Relaxed structures from a DFT study of the etch step (*Si)SiH3 + *Ge-H → *Si-*Ge + SiH4(g) (SiH4 leaving, with a neighbour's H; once the site has reacted with 2 H2) on Si0.5Ge0.5(100)-(2×1), with one H on each dimer atom

They can include metastable forms, forms that only their symmetry keeps from distorting, and reference structures, such as a clean host or a free molecule. Many lattices were held, and may come from another functional. Learned potentials proposed many of the starting structures, and made any amorphous part.

A slab (28 Ge, 28 H and 28 Si atoms), relaxed in r2SCAN+rVV10 with the first 32 atoms held:
84
Lattice="11.0667 0 0 0 11.0667 0 0 0 25" pbc="T T F"
H 3.598 0.842 6.015
H 9.121 0.841 6.005
H 4.704 1.916 6.021
H 10.257 1.954 6.036
H 0.807 3.582 6.037
H 6.372 3.599 6.016
H 1.93 4.685 6.029
H 7.483 4.721 6.046
H 9.133 6.326 6.044
H 3.584 6.371 6
H 4.724 7.489 6.036
H 10.237 7.505 6.044
H 0.831 9.102 6.049
H 6.342 9.119 6.042
H 1.928 10.234 6.016
H 7.467 10.225 6.018
Ge 2.767 0 6.959
Ge 8.3 0 6.959
Si 0 2.767 6.959
Ge 5.533 2.767 6.959
Ge 2.767 5.533 6.959
Si 8.3 5.533 6.959
Si 0 8.3 6.959
Si 5.533 8.3 6.959
Si 1.383 1.383 8.343
Ge 6.917 1.383 8.343
Si 4.15 4.15 8.343
Ge 9.683 4.15 8.343
Si 1.383 6.917 8.343
Si 6.917 6.917 8.343
Ge 4.15 9.683 8.343
Ge 9.683 9.683 8.343
Si 2.725 2.797 9.672
Si 0.04 5.546 9.722
Ge 5.527 5.538 9.723
Si 8.28 8.291 9.694
Si 5.547 11.047 9.7
Ge 11.061 0.046 9.767
Ge 8.336 2.731 9.791
Ge 2.743 8.276 9.753
Ge 4.132 1.376 10.99
Si 6.944 4.169 11.05
Si 1.351 4.121 11.103
Ge 9.706 6.967 11.081
Si 1.399 9.716 11.077
Ge 6.897 9.653 11.124
Si 9.705 1.379 11.246
Ge 4.147 6.911 11.231
Ge 5.535 2.79 12.361
Si 8.29 5.534 12.356
Si 2.804 11.021 12.366
Ge 0.035 8.435 12.529
Si 0.037 2.767 12.558
Ge 2.696 5.462 12.599
Si 5.562 8.297 12.612
Ge 8.285 11.029 12.614
Si 1.531 1.338 13.746
Si 6.948 6.781 13.819
Si 4.136 9.739 13.84
Ge 6.815 1.437 13.922
Ge 4.2 4.062 13.948
Ge 9.628 4.217 13.857
Ge 1.31 6.947 13.976
Si 9.619 9.619 14.027
H 0.747 0.342 14.526
Si 5.006 0.441 15.122
Si 6.03 5.056 15.108
Ge 8.717 7.693 15.119
Ge 3.271 2.164 15.159
Ge 7.759 3.317 15.164
Si 10.505 6.027 15.151
Ge 2.808 8.358 15.267
H 10.039 1.356 15.614
Si 9.956 10.971 15.92
H 3.753 7.483 16.107
H 1.996 9.221 16.244
H 5.376 0.038 16.509
H 5.699 5.489 16.497
H 2.805 2.509 16.59
H 8.151 2.979 16.62
H 10.818 5.626 16.553
H 8.282 8.025 16.557
H 8.7 10.764 16.698
H 0.039 10.572 16.772

A slab (28 Ge, 28 H and 28 Si atoms), relaxed in r2SCAN+rVV10 with the first 32 atoms held:
84
Lattice="11.0667 0 0 0 11.0667 0 0 0 25" pbc="T T F"
H 3.598 0.842 6.015
H 9.121 0.841 6.005
H 4.704 1.916 6.021
H 10.257 1.954 6.036
H 0.807 3.582 6.037
H 6.372 3.599 6.016
H 1.93 4.685 6.029
H 7.483 4.721 6.046
H 9.133 6.326 6.044
H 3.584 6.371 6
H 4.724 7.489 6.036
H 10.237 7.505 6.044
H 0.831 9.102 6.049
H 6.342 9.119 6.042
H 1.928 10.234 6.016
H 7.467 10.225 6.018
Ge 2.767 0 6.959
Ge 8.3 0 6.959
Si 0 2.767 6.959
Ge 5.533 2.767 6.959
Ge 2.767 5.533 6.959
Si 8.3 5.533 6.959
Si 0 8.3 6.959
Si 5.533 8.3 6.959
Si 1.383 1.383 8.343
Ge 6.917 1.383 8.343
Si 4.15 4.15 8.343
Ge 9.683 4.15 8.343
Si 1.383 6.917 8.343
Si 6.917 6.917 8.343
Ge 4.15 9.683 8.343
Ge 9.683 9.683 8.343
Si 2.724 2.798 9.672
Si 0.04 5.545 9.723
Ge 5.528 5.537 9.723
Si 8.28 8.291 9.693
Si 5.546 11.048 9.7
Ge 11.062 0.046 9.767
Ge 8.337 2.73 9.788
Ge 2.743 8.275 9.752
Ge 4.13 1.377 10.99
Si 6.944 4.167 11.048
Si 1.351 4.12 11.106
Ge 9.706 6.968 11.081
Ge 6.893 9.65 11.122
Si 1.399 9.715 11.077
Si 9.704 1.379 11.244
Ge 4.146 6.91 11.23
Ge 5.534 2.79 12.361
Si 8.291 5.531 12.355
Si 2.802 11.022 12.366
Ge 0.034 8.435 12.529
Si 0.036 2.763 12.561
Ge 2.696 5.464 12.602
Si 5.559 8.294 12.612
Ge 8.279 11.028 12.607
Si 1.525 1.331 13.752
Si 6.945 6.775 13.814
Si 4.135 9.74 13.839
Ge 6.813 1.436 13.92
Ge 4.198 4.06 13.949
Ge 9.63 4.215 13.858
Ge 1.309 6.95 13.979
Si 9.606 9.614 14.017
H 0.741 0.338 14.536
Si 5.007 0.441 15.122
Si 6.03 5.052 15.107
Ge 8.713 7.685 15.113
Ge 3.268 2.16 15.159
Ge 7.76 3.313 15.162
Si 10.503 6.027 15.152
Ge 2.787 8.384 15.267
H 10.066 1.326 15.684
Si 9.891 10.939 15.934
H 3.709 7.532 16.154
H 1.946 9.268 16.198
H 5.381 0.032 16.508
H 5.703 5.488 16.496
H 8.278 8.031 16.548
H 2.803 2.505 16.59
H 8.15 2.973 16.618
H 10.812 5.629 16.556
H 8.581 10.772 16.628
H 10.963 10.457 16.842

A slab (28 Ge, 28 H and 28 Si atoms), relaxed in r2SCAN+rVV10 with the first 32 atoms held:
84
Lattice="11.0667 0 0 0 11.0667 0 0 0 25" pbc="T T F"
H 3.598 0.842 6.015
H 9.121 0.841 6.005
H 4.704 1.916 6.021
H 10.257 1.954 6.036
H 0.807 3.582 6.037
H 6.372 3.599 6.016
H 1.93 4.685 6.029
H 7.483 4.721 6.046
H 9.133 6.326 6.044
H 3.584 6.371 6
H 4.724 7.489 6.036
H 10.237 7.505 6.044
H 0.831 9.102 6.049
H 6.342 9.119 6.042
H 1.928 10.234 6.016
H 7.467 10.225 6.018
Ge 2.767 0 6.959
Ge 8.3 0 6.959
Si 0 2.767 6.959
Ge 5.533 2.767 6.959
Ge 2.767 5.533 6.959
Si 8.3 5.533 6.959
Si 0 8.3 6.959
Si 5.533 8.3 6.959
Si 1.383 1.383 8.343
Ge 6.917 1.383 8.343
Si 4.15 4.15 8.343
Ge 9.683 4.15 8.343
Si 1.383 6.917 8.343
Si 6.917 6.917 8.343
Ge 4.15 9.683 8.343
Ge 9.683 9.683 8.343
Si 2.73 2.793 9.673
Si 0.052 5.522 9.699
Ge 5.529 5.538 9.728
Ge 2.753 8.279 9.749
Si 8.273 8.296 9.691
Si 5.538 11.052 9.719
Ge 11.061 0.049 9.767
Ge 8.333 2.74 9.794
Ge 4.099 1.365 11.022
Ge 9.687 6.912 11.019
Si 1.364 4.124 11.097
Si 6.933 4.166 11.065
Si 1.394 9.705 11.064
Ge 6.914 9.669 11.148
Si 9.715 1.4 11.245
Ge 4.158 6.922 11.237
Ge 5.533 2.773 12.373
Si 8.279 5.546 12.365
Ge 0.011 8.364 12.425
Si 2.736 11.026 12.411
Si 0.041 2.795 12.557
Ge 2.72 5.459 12.597
Si 5.562 8.315 12.632
Ge 8.331 11.056 12.648
Si 1.455 1.351 13.81
Si 6.978 6.829 13.843
Ge 6.823 1.436 13.948
Ge 9.629 4.237 13.86
Ge 1.29 6.947 13.936
Si 9.719 9.581 13.93
Si 4.112 9.763 13.853
Ge 4.217 4.069 13.954
H 0.56 0.484 14.64
Si 4.993 0.456 15.136
Si 6.049 5.082 15.114
Ge 8.779 7.753 15.142
Ge 3.254 2.181 15.17
Ge 7.765 3.331 15.169
Si 10.516 6.04 15.157
Ge 2.692 8.435 15.222
H 3.539 7.648 16.254
H 8.539 0.12 16.391
H 5.351 0.044 16.524
H 5.709 5.497 16.506
H 10.863 5.637 16.55
H 2.829 2.538 16.61
H 8.16 3.009 16.629
H 8.333 8.116 16.568
H 10.507 1.482 16.763
Si 9.675 0.384 17.309
H 10.496 10.224 17.445
H 9.144 0.781 18.635

A slab (28 Ge, 28 H and 28 Si atoms), relaxed in r2SCAN+rVV10 with the first 32 atoms held:
84
Lattice="11.0667 0 0 0 11.0667 0 0 0 25" pbc="T T F"
H 3.598 0.842 6.015
H 9.121 0.841 6.005
H 4.704 1.916 6.021
H 10.257 1.954 6.036
H 0.807 3.582 6.037
H 6.372 3.599 6.016
H 1.93 4.685 6.029
H 7.483 4.721 6.046
H 9.133 6.326 6.044
H 3.584 6.371 6
H 4.724 7.489 6.036
H 10.237 7.505 6.044
H 0.831 9.102 6.049
H 6.342 9.119 6.042
H 1.928 10.234 6.016
H 7.467 10.225 6.018
Ge 2.767 0 6.959
Ge 8.3 0 6.959
Si 0 2.767 6.959
Ge 5.533 2.767 6.959
Ge 2.767 5.533 6.959
Si 8.3 5.533 6.959
Si 0 8.3 6.959
Si 5.533 8.3 6.959
Si 1.383 1.383 8.343
Ge 6.917 1.383 8.343
Si 4.15 4.15 8.343
Ge 9.683 4.15 8.343
Si 1.383 6.917 8.343
Si 6.917 6.917 8.343
Ge 4.15 9.683 8.343
Ge 9.683 9.683 8.343
Si 2.728 2.793 9.673
Si 0.052 5.523 9.7
Ge 5.528 5.54 9.727
Ge 2.752 8.279 9.749
Si 8.272 8.297 9.692
Si 5.538 11.053 9.719
Ge 11.059 0.05 9.767
Ge 8.331 2.741 9.794
Ge 4.099 1.365 11.022
Ge 9.686 6.911 11.02
Si 1.362 4.123 11.098
Si 6.93 4.168 11.066
Si 1.393 9.706 11.064
Ge 6.912 9.669 11.148
Si 9.714 1.402 11.244
Ge 4.157 6.922 11.239
Ge 5.53 2.775 12.374
Si 8.274 5.549 12.366
Ge 0.011 8.366 12.427
Si 2.735 11.029 12.409
Si 0.036 2.797 12.558
Ge 2.714 5.46 12.597
Si 5.559 8.318 12.633
Ge 8.328 11.061 12.649
Si 1.453 1.352 13.808
Si 6.972 6.832 13.844
Ge 9.622 4.238 13.861
Ge 1.288 6.948 13.94
Si 9.709 9.577 13.927
Si 4.11 9.765 13.853
Ge 6.82 1.44 13.951
Ge 4.208 4.067 13.954
H 0.555 0.47 14.621
Si 4.991 0.456 15.138
Si 6.034 5.088 15.114
Ge 8.776 7.751 15.147
Ge 3.25 2.177 15.175
Ge 7.752 3.343 15.169
Si 10.512 6.037 15.16
Ge 2.706 8.424 15.225
H 3.592 7.596 16.192
H 10.922 2.51 16.414
H 5.349 0.04 16.525
H 9.491 0.557 16.463
H 5.695 5.504 16.506
H 2.831 2.54 16.616
H 8.146 3.027 16.632
H 10.858 5.632 16.553
H 8.328 8.111 16.573
Si 10.519 1.324 17.209
H 0.638 0.464 17.441
H 9.963 1.77 18.507

A slab (28 Ge, 24 H and 27 Si atoms), relaxed in r2SCAN+rVV10 with the first 32 atoms held:
79
Lattice="11.0667 0 0 0 11.0667 0 0 0 25" pbc="T T F"
H 3.598 0.842 6.015
H 9.121 0.841 6.005
H 4.704 1.916 6.021
H 10.257 1.954 6.036
H 0.807 3.582 6.037
H 6.372 3.599 6.016
H 1.93 4.685 6.029
H 7.483 4.721 6.046
H 9.133 6.326 6.044
H 3.584 6.371 6
H 4.724 7.489 6.036
H 10.237 7.505 6.044
H 0.831 9.102 6.049
H 6.342 9.119 6.042
H 1.928 10.234 6.016
H 7.467 10.225 6.018
Ge 2.767 0 6.959
Ge 8.3 0 6.959
Si 0 2.767 6.959
Ge 5.533 2.767 6.959
Ge 2.767 5.533 6.959
Si 8.3 5.533 6.959
Si 0 8.3 6.959
Si 5.533 8.3 6.959
Si 1.383 1.383 8.343
Ge 6.917 1.383 8.343
Si 4.15 4.15 8.343
Ge 9.683 4.15 8.343
Si 1.383 6.917 8.343
Si 6.917 6.917 8.343
Ge 4.15 9.683 8.343
Ge 9.683 9.683 8.343
Si 2.725 2.789 9.679
Si 0.053 5.516 9.722
Ge 5.538 5.53 9.724
Ge 2.779 8.254 9.726
Si 8.276 8.297 9.691
Si 5.538 11.051 9.736
Ge 11.055 0.057 9.762
Ge 8.308 2.766 9.783
Ge 4.079 1.361 11.043
Ge 9.688 6.926 11.036
Si 1.417 9.685 10.997
Si 1.36 4.09 11.13
Si 6.923 4.179 11.095
Si 9.68 1.432 11.208
Ge 4.179 6.903 11.231
Ge 6.933 9.666 11.16
Ge 5.507 2.775 12.394
Si 8.281 5.57 12.392
Ge 0.049 8.397 12.399
Si 2.693 10.986 12.405
Ge 8.349 0.024 12.641
Si 0.007 2.738 12.591
Ge 2.719 5.452 12.588
Si 5.58 8.309 12.624
Si 1.185 1.046 13.827
Si 4.112 9.728 13.823
Ge 9.629 4.254 13.884
Si 7.047 6.914 13.881
Ge 1.326 6.959 13.906
Si 10.029 9.898 13.894
Ge 6.804 1.442 13.963
Ge 4.153 4.029 13.979
Si 4.943 0.431 15.112
Ge 3.077 2.036 15.136
Si 6.046 5.106 15.13
Si 10.545 6.103 15.136
Ge 8.951 7.972 15.107
Ge 7.753 3.345 15.182
Ge 2.784 8.356 15.246
H 3.699 7.473 16.108
H 1.946 9.219 16.201
H 5.279 0.016 16.505
H 5.714 5.498 16.531
H 10.89 5.731 16.539
H 2.747 2.413 16.601
H 8.152 3.007 16.638
H 8.497 8.268 16.552

A slab (28 Ge, 24 H and 27 Si atoms), relaxed in r2SCAN+rVV10 with the first 32 atoms held:
79
Lattice="11.0667 0 0 0 11.0667 0 0 0 25" pbc="T T F"
H 3.598 0.842 6.015
H 9.121 0.841 6.006
H 4.704 1.916 6.021
H 10.257 1.954 6.036
H 0.807 3.582 6.037
H 6.372 3.599 6.017
H 1.93 4.685 6.029
H 7.483 4.721 6.046
H 9.133 6.326 6.044
H 3.584 6.371 6
H 4.724 7.488 6.036
H 10.237 7.505 6.044
H 0.831 9.102 6.049
H 6.342 9.119 6.042
H 1.928 10.234 6.017
H 7.467 10.225 6.018
Ge 2.767 0 6.959
Ge 8.3 0 6.959
Si 0 2.767 6.959
Ge 5.533 2.767 6.959
Ge 2.767 5.533 6.959
Si 8.3 5.533 6.959
Si 0 8.3 6.959
Si 5.533 8.3 6.959
Si 1.383 1.383 8.343
Ge 6.917 1.383 8.343
Si 4.15 4.15 8.343
Ge 9.683 4.15 8.343
Si 1.383 6.917 8.343
Si 6.917 6.917 8.343
Ge 4.15 9.683 8.343
Ge 9.683 9.683 8.343
Si 2.728 2.795 9.676
Si 0.059 5.517 9.699
Ge 5.532 5.536 9.73
Si 8.276 8.296 9.691
Si 5.529 11.06 9.714
Ge 11.058 0.05 9.763
Ge 8.332 2.738 9.801
Ge 2.756 8.278 9.753
Ge 4.097 1.371 11.031
Ge 9.69 6.905 11.016
Si 1.371 4.125 11.109
Si 6.941 4.176 11.075
Si 1.398 9.72 11.058
Ge 6.892 9.66 11.129
Ge 4.164 6.918 11.241
Si 9.722 1.394 11.251
Ge 5.538 2.781 12.375
Si 8.28 5.567 12.378
Ge 0.061 8.35 12.434
Si 2.737 11.028 12.421
Si 0.035 2.804 12.567
Ge 2.715 5.472 12.609
Si 5.573 8.312 12.636
Ge 8.31 11.05 12.643
Si 9.363 9.193 13.735
Si 1.447 1.352 13.818
Si 4.121 9.753 13.849
Ge 9.641 4.272 13.866
Si 7.05 6.9 13.869
Ge 6.819 1.443 13.959
Ge 4.232 4.086 13.958
Ge 1.298 6.933 13.98
H 0.55 0.488 14.656
Si 4.988 0.453 15.135
Si 6.078 5.115 15.109
Ge 3.259 2.189 15.17
Ge 7.782 3.345 15.164
Si 10.471 6.1 15.181
Ge 2.744 8.411 15.257
Ge 8.686 7.818 15.526
H 1.874 9.315 16.145
H 3.638 7.578 16.188
H 5.34 0.041 16.524
H 5.734 5.508 16.506
H 10.898 5.598 16.522
H 2.834 2.538 16.612
H 8.187 3.002 16.616

A slab (28 Ge, 24 H and 27 Si atoms), relaxed in r2SCAN+rVV10 with the first 32 atoms held:
79
Lattice="11.0667 0 0 0 11.0667 0 0 0 25" pbc="T T F"
H 3.598 0.842 6.015
H 9.121 0.841 6.005
H 4.704 1.916 6.021
H 10.257 1.954 6.036
H 0.807 3.582 6.037
H 6.372 3.599 6.016
H 1.93 4.685 6.029
H 7.483 4.721 6.046
H 9.133 6.326 6.044
H 3.584 6.371 6
H 4.724 7.489 6.036
H 10.237 7.505 6.044
H 0.831 9.102 6.049
H 6.342 9.119 6.042
H 1.928 10.234 6.016
H 7.467 10.225 6.018
Ge 2.767 0 6.959
Ge 8.3 0 6.959
Si 0 2.767 6.959
Ge 5.533 2.767 6.959
Ge 2.767 5.533 6.959
Si 8.3 5.533 6.959
Si 0 8.3 6.959
Si 5.533 8.3 6.959
Si 1.383 1.383 8.343
Ge 6.917 1.383 8.343
Si 4.15 4.15 8.343
Ge 9.683 4.15 8.343
Si 1.383 6.917 8.343
Si 6.917 6.917 8.343
Ge 4.15 9.683 8.343
Ge 9.683 9.683 8.343
Si 2.727 2.794 9.671
Si 0.052 5.525 9.7
Ge 5.527 5.542 9.728
Ge 2.751 8.28 9.749
Si 8.271 8.299 9.689
Si 5.534 11.056 9.721
Ge 11.06 0.05 9.765
Ge 8.331 2.742 9.792
Ge 4.09 1.366 11.026
Ge 9.686 6.917 11.017
Si 1.367 4.128 11.096
Si 6.931 4.169 11.062
Si 1.392 9.708 11.064
Ge 6.912 9.671 11.145
Si 9.716 1.405 11.241
Ge 4.158 6.927 11.239
Ge 5.528 2.779 12.369
Si 8.275 5.552 12.36
Ge 0.012 8.368 12.428
Si 2.728 11.027 12.42
Si 0.042 2.802 12.552
Ge 2.717 5.468 12.598
Si 5.559 8.322 12.632
Ge 8.329 11.063 12.642
Si 1.447 1.359 13.815
Si 6.974 6.833 13.84
Ge 6.818 1.442 13.94
Ge 9.626 4.243 13.85
Ge 1.29 6.953 13.942
Si 9.706 9.582 13.926
Si 4.108 9.763 13.859
Ge 4.217 4.079 13.953
H 0.542 0.514 14.66
Si 4.988 0.462 15.131
Si 6.053 5.083 15.116
Ge 8.775 7.754 15.144
Ge 3.255 2.189 15.165
Ge 7.771 3.328 15.164
Si 10.513 6.042 15.153
Ge 2.7 8.43 15.236
H 3.561 7.624 16.243
H 5.347 0.056 16.521
H 5.715 5.501 16.507
H 10.851 5.636 16.547
H 2.833 2.548 16.606
H 8.186 2.986 16.613
H 8.32 8.113 16.567

A slab (28 Ge, 24 H and 27 Si atoms), relaxed in r2SCAN+rVV10 with the first 32 atoms held:
79
Lattice="11.0667 0 0 0 11.0667 0 0 0 25" pbc="T T F"
H 3.598 0.842 6.015
H 9.121 0.841 6.005
H 4.704 1.916 6.021
H 10.257 1.954 6.036
H 0.807 3.582 6.037
H 6.372 3.599 6.016
H 1.93 4.685 6.029
H 7.483 4.721 6.046
H 9.133 6.326 6.044
H 3.584 6.371 6
H 4.724 7.489 6.036
H 10.237 7.505 6.044
H 0.831 9.102 6.049
H 6.342 9.119 6.042
H 1.928 10.234 6.016
H 7.467 10.225 6.018
Ge 2.767 0 6.959
Ge 8.3 0 6.959
Si 0 2.767 6.959
Ge 5.533 2.767 6.959
Ge 2.767 5.533 6.959
Si 8.3 5.533 6.959
Si 0 8.3 6.959
Si 5.533 8.3 6.959
Si 1.383 1.383 8.343
Ge 6.917 1.383 8.343
Si 4.15 4.15 8.343
Ge 9.683 4.15 8.343
Si 1.383 6.917 8.343
Si 6.917 6.917 8.343
Ge 4.15 9.683 8.343
Ge 9.683 9.683 8.343
Si 2.729 2.806 9.665
Si 0.051 5.516 9.67
Ge 5.537 5.53 9.733
Ge 2.766 8.283 9.741
Si 8.223 8.315 9.696
Ge 11.061 0.039 9.765
Ge 8.336 2.734 9.8
Si 5.565 11.043 9.756
Ge 9.605 6.847 10.922
Ge 4.088 1.371 11.007
Si 6.923 4.143 11.077
Si 1.386 4.169 11.085
Si 1.38 9.677 11.055
Ge 4.188 6.946 11.234
Si 9.731 1.396 11.252
Ge 6.941 9.678 11.285
Ge 11.066 8.176 12.26
Si 2.667 0.024 12.383
Ge 5.567 2.709 12.384
Si 8.234 5.557 12.367
Si 0.034 2.857 12.503
Ge 2.789 5.465 12.594
Si 5.464 8.348 12.745
Ge 8.525 11.008 12.797
Si 1.459 1.497 13.788
Ge 9.574 4.199 13.824
Ge 4.312 4.098 13.939
Ge 1.254 6.852 13.891
Si 7.021 6.904 13.888
Si 3.844 9.796 13.924
Ge 6.825 1.34 13.991
Si 10.18 9.478 14
H 0.546 0.772 14.717
Ge 1.675 9.022 14.918
Si 6.124 5.106 15.14
Si 10.519 5.935 15.136
Ge 8.925 7.769 15.149
Si 4.893 0.443 15.161
Ge 3.274 2.271 15.16
Ge 7.756 3.277 15.18
H 5.735 5.477 16.532
H 10.917 5.518 16.512
H 1.731 9.054 16.467
H 5.227 0.054 16.561
H 2.807 2.633 16.587
H 8.23 2.986 16.623
H 8.502 8.141 16.582
